Computed values

| Compound | Case | Theory | Remark | Result |
|---|---|---|---|---|
| hydrogen-covered silicon (001)-2×1 surface with its in-plane lattice parameter changed by +1.5% | reaction GeH4(g) + H* → GeH3* + H2(g) (exchange with a surface group; the molecule's Ge atom gives one of its own H atoms to the leaving group, and takes the surface's) at a surface Si atom, cell cross-section 2.44 nm² parallel to the surface | r2SCAN+rVV10 | not checked against measurements | energy of adsorption before reaction, with negative values for bound states -0.20 eV; E(separated products) − E(separated reactants) -0.30 eV; E(adsorbed products) − E(separated reactants), before desorption -0.32 eV; ΔE_des of the gaseous product 0.02 eV |
| a-SiO₂ surface at a coverage of 4.1 Si-CH₃ nm⁻² | etch step (*O)3Si(CH3) + H2O(g) → (*O)2Si(CH3)(OH) + *OH (H2O breaking the Si-O back bond), reaction site: Si, initial bonds to O: 1.61, 1.64 and 1.66 Å, to C: 1.84 Å, bond broken: 1.66 Å, cell area: 1.45 nm² | HSE06-D3(BJ)//r2SCAN+rVV10 with a ωB97M-V cluster correction | not checked against measurements; one patch of a glass that a learned potential made; one site of one small amorphous model | energy change on adsorption of the intact reactant (negative if bound) -0.39 eV |